* RhIn$_{2}$S$_{4}$ (Imma, No. 74), substitutional N impurity at the S site (next to 3 In and 1 Rh), site fraction 1/16: HSE06 hybrid DFT average DOS within approximately ±0.4 eV of the Fermi level 0.167 states/eV per atom
* Y6GeTe3Se2 (C2/m), Cl substituting for Te (site 1 of 2), 1 in 9: DFT-LDA average DOS within approximately ±0.4 eV of the Fermi level 0.430 states/eV per atom
* BaCaMg (I4mm, No. 107): r2SCAN+rVV10 average DOS within approximately ±0.4 eV of the Fermi level 1.028 states/eV per atom
* Zr$_{3}$Te (P4/mmm, No. 123), substitutional Se impurity at the Te site, site fraction 1/8: DFT (PBEsol) average DOS within approximately ±0.4 eV of the Fermi level 0.917 states/eV per atom